According to HSE06 ΔSCF on r2SCAN+rVV10 geometries, a surface O atom (bonded to H and Si, and to Ru of the adsorbate; donating an H bond to O; 0.1 Å below the adsorbate-free surface's top heavy atom) beside the adsorbed product of the step O-H* + Ru(EtCp)(dmpd) → O-Ru(dmpd)* + EtCpH (dmpd = 2,4-dimethylpentadienyl) on (101) surface of α-cristobalite SiO₂ with a single-silanol density of 4.9 nm⁻² (surface coverage 0.61 nm⁻²) (remark: its lab check passed, but had no case like this; the product may have lower forms) has an E_B(O 1s) (adsorbate-free surface E_vac = 0, calibrated to one experimental line) of 538.96 eV and an O 1s core-level shift with respect to the substrate line of 1.01 eV.